First-principles data

When amorphous SiO2/largely crystalline HfO2 with an oxide layer of Ga, at 10.9×10¹⁴ cations/cm² is calculated with r²SCAN (remark: a learned potential made the glass; this method failed its lab check), the V<sub>t</sub> shift is 0.132 V, the Δt (thickness added to the stack) is 3.074 angstrom and the energy per cation relative to the crystalline oxide is 0.327 eV.